First-principles data

| Formula | Symmetry | Functional | Result |
|---|---|---|---|
| Ba2Cu7(AsO4)6 | P-1 | r2SCAN meta-GGA | elastic tensor component C45 4.7 GPa; elastic tensor component C46 -4.3 GPa; elastic tensor component C56 -0.5 GPa |
| La3Pd2Al4 | C2/m | r2SCAN meta-GGA | elastic tensor component C44 42.4 GPa; elastic tensor component C55 31.9 GPa; elastic tensor component C66 35.1 GPa; elastic tensor component C15 -10.1 GPa; elastic tensor component C25 -6.4 GPa; elastic tensor component C35 -9.9 GPa |
| C14 Laves phase TbRe2 | - | r2SCAN meta-GGA | elastic tensor component C11 300 GPa; elastic tensor component C12 181 GPa; elastic tensor component C13 164 GPa; elastic tensor component C33 306 GPa; elastic tensor component C44 31.0 GPa |
| C4H12Cl4N2Pt | Cmce | r²SCAN+rVV10 | elastic tensor component C11 36.7 GPa; elastic tensor component C12 8.4 GPa; elastic tensor component C13 7.9 GPa; elastic tensor component C22 27.7 GPa; elastic tensor component C23 18.3 GPa; elastic tensor component C33 38.7 GPa |
| La4Al6O15 | C2/c | r2SCAN meta-GGA | elastic tensor component C46 14.3 GPa |
| Ga2TiO5 | C2/c | r2SCAN meta-GGA | elastic tensor component C46 16.8 GPa |
| La2GaSi | Amm2 | r2SCAN meta-GGA | elastic tensor component C44 33.7 GPa; elastic tensor component C55 32.2 GPa; elastic tensor component C66 60.5 GPa |
| LaMg4Pt | Pmma | r2SCAN meta-GGA | elastic tensor component C44 31.1 GPa; elastic tensor component C55 30.5 GPa; elastic tensor component C66 44.8 GPa |
| Sr2Pd3Sn | R-3m | r2SCAN meta-GGA | elastic tensor component C11 117 GPa; elastic tensor component C12 42.6 GPa; elastic tensor component C13 61.7 GPa; elastic tensor component C33 143 GPa; elastic tensor component C44 15.4 GPa; elastic tensor component C14 3.1 GPa |
| Ca2Fe2O7 | Imma | r²SCAN+U | elastic tensor component C44 88.7 GPa; elastic tensor component C55 77.3 GPa; elastic tensor component C66 108 GPa |
| Nb3Mn3Ge2Si | P-62m | r2SCAN meta-GGA | elastic tensor component C11 282 GPa; elastic tensor component C12 85.0 GPa; elastic tensor component C13 114 GPa; elastic tensor component C33 239 GPa; elastic tensor component C44 130 GPa |
| C14H14CuN4O6 | P-1 | r²SCAN+rVV10 | elastic tensor component C24 -3.1 GPa; elastic tensor component C25 -0.1 GPa; elastic tensor component C26 0.0 GPa; elastic tensor component C34 -6.1 GPa; elastic tensor component C35 3.7 GPa; elastic tensor component C36 1.4 GPa |
| Zr2Pd2Ag | P4/mbm | r2SCAN meta-GGA | elastic tensor component C11 190 GPa; elastic tensor component C12 104 GPa; elastic tensor component C13 119 GPa; elastic tensor component C33 181 GPa; elastic tensor component C44 49.6 GPa; elastic tensor component C66 56.6 GPa |
| YMg2Zn9 | R-3m | r2SCAN meta-GGA | elastic tensor component C11 143 GPa; elastic tensor component C12 60.9 GPa; elastic tensor component C13 42.1 GPa; elastic tensor component C33 169 GPa; elastic tensor component C44 47.6 GPa; elastic tensor component C14 14.3 GPa |
| Hf2GaAl | Amm2 | r2SCAN meta-GGA | elastic tensor component C11 218 GPa; elastic tensor component C12 119 GPa; elastic tensor component C13 59.4 GPa; elastic tensor component C22 163 GPa; elastic tensor component C23 85.1 GPa; elastic tensor component C33 246 GPa |
| AgBi2Se3Cl | P2_1/m | r²SCAN+rVV10 | elastic tensor component C44 17.1 GPa; elastic tensor component C55 22.9 GPa; elastic tensor component C66 23.5 GPa; elastic tensor component C15 -6.2 GPa; elastic tensor component C25 -3.9 GPa; elastic tensor component C35 -2.6 GPa |